First-principles data

1. gas-phase reaction Nb(N(CH3)2)5 → NbH(N(CH3)2)4 + CH3NCH2: optB88-vdW//PBE0-D3(BJ) (remark: not checked against measurements) Δ$_{r}$H(298 K) 155.9 kJ mol⁻¹
2. gas-phase reaction Mn(EtCp)2 + H2O → Mn(EtCp)(OH) + EtCpH: PBE0-D3(BJ) (remark: not checked against measurements; the functionals disagree widely; a ground state's spin is unsure) ΔH$_{rxn}$ at 298 K 11.6 kJ mol⁻¹, ΔrS(298 K, 1 bar) 102 J/(mol K)
3. gas-phase reaction GeMe3(NHMe) → GeHMe3 + HN=CH2: PBE0-D3(BJ) (remark: not checked against measurements) ΔH$_{rxn}$ at 298 K 126.8 kJ mol⁻¹, ΔrS(298 K, 1 bar) 145 J/(mol K)
4. gas-phase reaction Ge(vinyl)Cl3 → GeHCl3 + C2H2: CCSD(T)//PBE0-D3(BJ) (remark: not checked against measurements) ΔH$_{rxn}$ at 298 K 176.5 kJ mol⁻¹